DFT results

We ran r2SCAN on an O atom (neighbours Ga at 1.91 Å (which has 5 O), In at 2.11 Å (5 O), In at 2.15 Å (6 O); 2.41 Å from the defect) at an O vacancy (charge 0; the missing O was bonded to 1 In and 3 Ga; nearest metals Ga at 1.8 Å, Ga at 2.3 Å, Ga at 2.3 Å, In at 2.4 Å and Ga at 3.6 Å) in amorphous InGaZnO4 (a-InGaZnO4) (remark: such values missed their lab check; a learned potential made the glass; it may ionize in a larger cell) and found that its NQCC C_Q for ¹⁷O is 6.19 MHz and its quadrupole asymmetry parameter η is 0.08.